First-principles data

Compound; Symmetry; Functional; Result
trigonal Cr2 Cs1 O8 Rb3; P3̄m1; r²SCAN; "abs(C_Q) for Cr 1.80 MHz; highest nuclear quadrupole resonance frequency of chromium 0.899 MHz"
tetragonal As2 Co1 La1 Rh1; P4/nmm; r²SCAN; "abs(C_Q) for Co 38.9 MHz; highest nuclear quadrupole resonance frequency of cobalt 8.33 MHz; principal EFG component V_zz at the Rh site -3.92 ×10²¹ V/m²; Rh quadrupolar asymmetry parameter η_Q 0.00"
Hf2ZrInC; P4/mmm; r²SCAN; "abs(C_Q) for Zr 94.4 MHz; highest nuclear quadrupole resonance frequency of zirconium 28.3 MHz; principal EFG component V_zz at the In site 1.50 ×10²¹ V/m²; In quadrupolar asymmetry parameter η_Q 0.00; abs(C_Q) for In 28.0 MHz; highest nuclear quadrupole resonance frequency of indium 4.66 MHz"
monoclinic Ca1 Ge1 Si1; C2/m; r²SCAN; "abs(C_Q) for Ge 37.5 MHz; highest nuclear quadrupole resonance frequency of germanium 6.18 MHz; principal EFG component V_zz at the Si site -3.21 ×10²¹ V/m²; Si quadrupolar asymmetry parameter η_Q 0.32"
monoclinic Ba2 Cu1 F14 Fe2 Mg1; C2/c; r²SCAN+U; "abs(C_Q) for Cu 122 MHz; highest nuclear quadrupole resonance frequency of copper 63.5 MHz; principal EFG component V_zz at the Mg site 1.25 ×10²¹ V/m²; Mg quadrupolar asymmetry parameter η_Q 0.31; abs(C_Q) for Mg 6.04 MHz; highest nuclear quadrupole resonance frequency of magnesium 1.78 MHz"
tetragonal K4 O5 Re1; I4; r²SCAN; "abs(C_Q) for Re 3316 MHz; highest nuclear quadrupole resonance frequency of rhenium 995 MHz"
Sr4AlTaO8; Cmmm; r²SCAN; "abs(C_Q) for Ta 763 MHz; highest nuclear quadrupole resonance frequency of tantalum 163 MHz"
triclinic Cl8 Cu2 Na1 Ru1; P1̄; r²SCAN+U+rVV10; "abs(C_Q) for Cu 35.3 MHz; highest nuclear quadrupole resonance frequency of copper 18.2 MHz; principal EFG component V_zz at the Ru site 12.6 ×10²¹ V/m²; Ru quadrupolar asymmetry parameter η_Q 0.58; abs(C_Q) for Ru 140 MHz; highest nuclear quadrupole resonance frequency of ruthenium 39.6 MHz"
monoclinic Br6 Cs2 K3 Na1; C2/m; r²SCAN+rVV10; "abs(C_Q) for Na 1.00 MHz; highest nuclear quadrupole resonance frequency of sodium 0.518 MHz"
tetragonal Ba5 O1 S4; I4; r²SCAN+rVV10; "abs(C_Q) for S 1.94 MHz; highest nuclear quadrupole resonance frequency of sulfur 0.986 MHz"
orthorhombic Eu1 K1 O4 P1; Pnma; r²SCAN; "abs(C_Q) for Eu 236 MHz; highest nuclear quadrupole resonance frequency of europium 63.6 MHz; principal EFG component V_zz at the P site -0.45 ×10²¹ V/m²; P quadrupolar asymmetry parameter η_Q 0.54"
tetragonal Al2 Ni5 Zr1; I4/mmm; r²SCAN; "abs(C_Q) for Al 0.352 MHz; highest nuclear quadrupole resonance frequency of aluminum 0.106 MHz"
trigonal Cl6 K1 Li1 Se1; P312; r²SCAN+rVV10; "abs(C_Q) for Cl 43.0 MHz; highest nuclear quadrupole resonance frequency of chlorine 21.5 MHz"
orthorhombic As1 Cu1 Pt1 Se2; Cmc2₁; r²SCAN; "abs(C_Q) for As 117 MHz; highest nuclear quadrupole resonance frequency of arsenic 58.7 MHz"
orthorhombic K1 Np1 O6 Ta1; Imma; r²SCAN+U; "abs(C_Q) for Ta 1517 MHz; highest nuclear quadrupole resonance frequency of tantalum 325 MHz"
tetragonal americium oxybromide (AmOBr); P4/nmm; r²SCAN; "abs(C_Q) for Br 47.3 MHz; highest nuclear quadrupole resonance frequency of bromine 23.6 MHz"
hexagonal Am1 O2 Rb1; P6₃/mmc; r²SCAN; "abs(C_Q) for O 0.757 MHz; highest nuclear quadrupole resonance frequency of oxygen 0.227 MHz"
SrCaPdAg; Amm2; r²SCAN; "abs(C_Q) for Ca 0.955 MHz; highest nuclear quadrupole resonance frequency of calcium 0.191 MHz; principal EFG component V_zz at the Pd site -4.07 ×10²¹ V/m²; Pd quadrupolar asymmetry parameter η_Q 0.19; abs(C_Q) for Pd 64.9 MHz; highest nuclear quadrupole resonance frequency of palladium 19.3 MHz"
tetragonal Al1 C1 Hf2 Ti1; P4/mmm; r²SCAN; "abs(C_Q) for Ti 82.7 MHz; highest nuclear quadrupole resonance frequency of titanium 17.7 MHz; principal EFG component V_zz at the Al site -0.56 ×10²¹ V/m²; Al quadrupolar asymmetry parameter η_Q 0.00; abs(C_Q) for Al 1.98 MHz; highest nuclear quadrupole resonance frequency of aluminum 0.594 MHz"
orthorhombic Ga2 Mg1 Si1 Sr1; Imm2; r²SCAN; "abs(C_Q) for Mg 5.26 MHz; highest nuclear quadrupole resonance frequency of magnesium 1.57 MHz; principal EFG component V_zz at the Si site -4.86 ×10²¹ V/m²; Si quadrupolar asymmetry parameter η_Q 0.35"
orthorhombic Fe1 Hf1 Mn1; Imma; r²SCAN; "abs(C_Q) for Mn 26.6 MHz; highest nuclear quadrupole resonance frequency of manganese 7.98 MHz; principal EFG component V_zz at the Fe site -3.69 ×10²¹ V/m²; Fe quadrupolar asymmetry parameter η_Q 0.24"
orthorhombic Cl1 H6 N2 Rb1; Ibam; r²SCAN+rVV10; "abs(C_Q) for N 3.69 MHz; highest nuclear quadrupole resonance frequency of nitrogen 2.78 MHz; principal EFG component V_zz at the Cl site -1.59 ×10²¹ V/m²; Cl quadrupolar asymmetry parameter η_Q 0.19; abs(C_Q) for Cl 3.14 MHz; highest nuclear quadrupole resonance frequency of chlorine 1.58 MHz"
tetragonal Ca2 Zn1; I4/mcm; r²SCAN; "abs(C_Q) for Zn 2.19 MHz; highest nuclear quadrupole resonance frequency of zinc 0.658 MHz"
tetragonal Hf2 Ir1 N2; I4/mmm; r²SCAN; "abs(C_Q) for N 1.79 MHz; highest nuclear quadrupole resonance frequency of nitrogen 1.34 MHz"
trigonal Cl1 I3 Pb2; P3̄m1; r²SCAN+rVV10; "abs(C_Q) for Cl 6.36 MHz; highest nuclear quadrupole resonance frequency of chlorine 3.18 MHz"
hexagonal Pt1 Sc1 Zn4; P6/mmm; r²SCAN; "abs(C_Q) for Zn 11.0 MHz; highest nuclear quadrupole resonance frequency of zinc 3.30 MHz"
tetragonal Co1 Mg1 Sn1; P4/nmm; r²SCAN; "abs(C_Q) for Co 22.8 MHz; highest nuclear quadrupole resonance frequency of cobalt 4.85 MHz; principal EFG component V_zz at the Sn site 0.83 ×10²¹ V/m²; Sn quadrupolar asymmetry parameter η_Q 0.18"
triclinic At1 H1 Na1; P1̄; r²SCAN+rVV10; "abs(C_Q) for H 0.220 MHz; highest nuclear quadrupole resonance frequency of hydrogen 0.165 MHz; principal EFG component V_zz at the At site 3.41 ×10²¹ V/m²; At quadrupolar asymmetry parameter η_Q 0.74"
wurtzite-stannite Cu₂MgSiS₄; -; r²SCAN; "abs(C_Q) for Mg 2.51 MHz; highest nuclear quadrupole resonance frequency of magnesium 0.725 MHz; principal EFG component V_zz at the Si site 0.198 ×10²¹ V/m²; Si quadrupolar asymmetry parameter η_Q 0.88"
Ta4NbGe3; I4/mcm; r²SCAN; "abs(C_Q) for Nb 21.7 MHz; highest nuclear quadrupole resonance frequency of niobium 3.62 MHz"
monoclinic lanthanum zirconate (La₂Zr₂O₇); C2/m; r²SCAN; "abs(C_Q) for Zr 9.39 MHz; highest nuclear quadrupole resonance frequency of zirconium 2.65 MHz"
Rb3H2I; P-3m1; r²SCAN+rVV10; "abs(C_Q) for I 165 MHz; highest nuclear quadrupole resonance frequency of iodine 49.4 MHz"